Simulation summary

r2SCAN+rVV10 gives amorphous 70HfO₂-30BaO (mol%) (remark: a learned potential made the glass) an isochoric specific heat capacity from harmonic phonons at 500 K of 0.317 J g⁻¹ K⁻¹ and an isochoric specific heat capacity from harmonic phonons at 600 K of 0.326 J g⁻¹ K⁻¹.